First-principles data

Compound	Symmetry	Method	Result	measured
ScTiSi	P4/nmm, tetragonal	r²SCAN	density 3.68 g/cm³; energy above competing phases -21 meV/atom; states at Fermi level 0.61 per eV per atom	-
ReI$_3$	Pmmn, orthorhombic	r²SCAN+rVV10	density 6.95 g/cm³; energy above competing phases 154 meV/atom; cohesive energy 3.01 eV/atom	ReI3 (phase not stated): density 6.37 g/cm³